Calculated properties

Formula, Theory, Remark, me* [m0]
rhombohedral UCaO4, HSE06 hybrid DFT, doubtful, 3.16